DFT-PBEsol run on vacancy-ordered double perovskite Cs2SnCl6 (Fm-3m), +2.4% uniaxial strain along [001], other dimensions held finished: static permittivity = 6.4
DFT-PBEsol run on ScVH₂ (Pmmm) finished: lowest optical phonon at the zone centre (negative if imaginary) = 169.2 cm⁻¹